Calculated properties

Within r2SCAN, an In atom (bonded to 5 O; 3.77 Å from the defect) at an O vacancy holding one H (charge -1; as H on metal; the missing O was bonded to 3 In and 1 Zn; nearest metals Zn at 1.6 Å, In at 2.1 Å, In at 2.2 Å, In at 3.6 Å and In at 3.7 Å) in amorphous oxide with a metal composition of In:Ga:Zn = 4:1:1 (remark: not checked against measurements; a learned potential made the glass; it may ionize in a larger cell; metals trap two of the electrons, and in HSE06 such forms are almost never as stable as charge +1; includes a lasting rearrangement of the glass; without the cell's charged background, about 0.2 eV higher per unit of positive charge; with the core hole its sign may differ) is found to have an In 1s BE shift (initial state only) vs. mean In BE of the defect-free film of 0.15 eV and an initial-state chemical shift of the In 1s XPS binding energy from the same atom's defect-free value of -0.17 eV.

ZnO:Si (P6_3mc, N_Si = 8.8×10²⁰ cm⁻³, substitutional on 2.08% of the Zn sublattice) (non-SOC calculation, ordered array of neutral impurities, host at its undoped r2SCAN lattice constants) was studied in r2SCAN (remark: the same calculation in HSE06 missed its lab check), where its Fermi level relative to the valence band maximum equals 2.625 eV, its blue shift of the absorption edge equals 1.570 eV, its electron optical mass equals 0.528 m_e and its plasma energy Ep without background dielectric screening equals 2.15 eV.